Simulation summary

Compound, Symmetry, Case, Functional, Remark, Electron affinity [eV]
K2CuNbSe4, Fddd, "(010) surface, 6.7 Å film", PBEsol, -, 2.91
CaTl2I4 (100), No. 12, 13.0 Å film, r2SCAN, "doubtful: the cells may differ in a second way, such as a distortion that only some of them made, so their differences needn't come from the stated change", 2.91